Computed values

Within SevenNet-l3i5 (machine-learned potential), Bi on the Cd site (Bi_Cd) in wurtzite-stannite Cu2CdSnS4 (1 out of 4) is found to have an energy of substitution of 1.16 eV.

Within DFT-r2SCAN, Mn on the Ru site (Mn_Ru) in tetragonal RuO2 [P42/mnm, No. 136] (1 out of 8) (remark: doubtful: the cells may be in different spin or electronic states, so their differences needn't come from the stated change) is found to have an energy of substitution of -2.60 eV.